Calculations on Co$_{5}$NiGe$_{3}$Si$_{3}$ (Imm2) with WC (remark: doubtful: it includes the strain energy of another functional's geometry) yield a formation enthalpy of -0.2 eV/atom. Calculations on sulfur hexachloride (Im-3m) with rev-vdW-DF2 yield a formation enthalpy of -0.1 eV/atom. With r2SCAN meta-GGA, we obtain for In3B5As8 (Pm) a formation enthalpy of 0.2 eV/atom. Calculations on TaNbCN (P4/mmm) with DFT (PBEsol) yield a formation enthalpy of -0.9 eV/atom. With PET-OMat-S (machine-learned potential), we obtain for YScSn (I4/mmm) a formation enthalpy of -0.7 eV/atom. With r²SCAN+D3(BJ), we obtain for W3ReS4Te4 (Pm) a formation enthalpy of -0.4 eV/atom. With PBE+U, we obtain for Ba$_{2}$FeAs$_{2}$O$_{8}$ (C2/m) a formation enthalpy of -2.4 eV/atom. Calculations on tungsten titanium carbide (WTi$_{4}$C$_{5}$) (R-3m) with MACE-MPA-0 (machine-learned potential) yield a formation enthalpy of -0.7 eV/atom. With r2SCAN meta-GGA, we obtain for dichromium tritelluride (R-3) (remark: doubtful: it includes the strain energy of another functional's geometry) a formation enthalpy of -0.3 eV/atom. With r2SCAN meta-GGA, we obtain for Ru$_{4}$SiPb (P-6m2) (remark: doubtful: it includes the strain energy of another functional's geometry) a formation enthalpy of 0.4 eV/atom. With DFT (PBEsol), we obtain for Ti$_{4}$ZnGeC$_{2}$ (P-6m2) a formation enthalpy of -0.7 eV/atom. With DFT (PBE), we obtain for Hg4STe3 (P-4m2) a formation enthalpy of -0.1 eV/atom.